| Formula | Symmetry | Case | Method | Remark | Result |
|---|---|---|---|---|---|
| wurtzite gallium nitride | - | Zn<sub>Ga</sub>-V<sub>Ga</sub> associate, total spin moment of 2 μB in the -2 charge state and 1 μB in the -3 charge state, with a metastable structure in the -3 charge state | HSE06 | the pair isn't bound at some charges; such values missed their lab check | full width at half maximum of the emission band at 0 K for hole capture at charge -3 0.37 eV |
| m-hafnium oxide | - | Ta<sub>Hf</sub>-H<sub>i</sub> associate, total spin moment of 1 μB in the +1 charge state and 0 μB in the 0 charge state, with a metastable structure in the +1 charge state | HSE06 | one charge is never the lowest (negative U); a lower electronic state was found; one vibration describes it poorly; the host also self-traps holes; such values missed their lab check | full width at half maximum of the emission band at 0 K for hole capture at charge 0 0.52 eV |
| 4H-silicon carbide | - | Ti<sub>Si</sub>-V<sub>Si</sub> associate, Si h site and Si k site, spin polarization 2 μB at q=0, 3 μB at q=-1, metastable atomic arrangement at q=0 | r2SCAN | the same atoms are lower as another defect; may be a broken-symmetry spin state; the spin is unsure; the pair isn't bound at some charges; such values missed their lab check | spectral width of the emission at T = 0 K (e⁻ capture, initial q = 0) 0.32 eV; full width at half maximum of the emission band at 0 K for hole capture at charge -1 0.32 eV |
| zinc-blende ZnSe | F-43m | Pb on Zn's site, net spin 0 μB at charge +2 and 1 μB at charge +1 | HISS | such values missed their lab check | spectral width of the emission at T = 0 K (e⁻ capture, initial q = +2) 0.26 eV |
| β-Si3N4 | P63/m | Ti on Si's site next to interstitial H, net spin 0 μB at charge +1 and 1 μB at charge 0, in a metastable form at charge 0 | HISS | such values missed their lab check | spectral width of the emission at T = 0 K (e⁻ capture, initial q = +1) 0.65 eV; full width at half maximum of the emission band at 0 K for hole capture at charge 0 0.64 eV |
| zinc-blende AlAs | F-43m | Al on As's site, net spin 0 μB at charge +4 and 1 μB at charge +3 | HISS | one charge is never the lowest (negative U); such values missed their lab check | spectral width of the emission at T = 0 K (e⁻ capture, initial q = +4) 0.23 eV |
| zincite (zinc oxide) | - | point defect Se<sub>O</sub>, net magnetization 1 μB (q = +1), 0 μB (q = 0) | DD-r2SCAN | such values missed their lab check | spectral width of the emission at T = 0 K (e⁻ capture, initial q = +1) 0.39 eV |
| tetragonal strontium titanate | I4/mcm | point defect Mn<sub>Ti</sub>, net magnetization 3 μB (q = 0), 4 μB (q = -1) | DD-r2SCAN | depends on the cell's size; may include a distortion of the host itself; such values missed their lab check | full width at half maximum of the emission band at 0 K for hole capture at charge -1 0.56 eV |